DFT results

r²SCAN+rVV10 gives the etch step (*O)2Si(OH)2 + H2O(g) → (*O)Si(OH)3 + *OH (H2O breaking the Si-O back bond) on α-quartz SiO$_{2}$(0001) with 9.7 Q2 silanols (OH groups) per nm² (1.44 nm² supercell) (remark: this method missed its lab check on barriers) an activation barrier (from the adsorbed state) of 1.89 eV, a transition-state energy (relative to the separated reactants) of 1.36 eV and a reverse barrier of 1.12 eV.

rev-vdW-DF2//r²SCAN+rVV10 predicts that the reaction Si-H* + MoO2Cl2 → Si-Cl* + MoHO2Cl on Si(100) (2×1) reconstructed surface with every dimer atom capped by one H (surface cell area 1.18 nm²) (remark: r2SCAN+rVV10 missed its lab check on barriers; a lower, reacted state exists) has an activation barrier (from the adsorbed state) of 0.93 eV.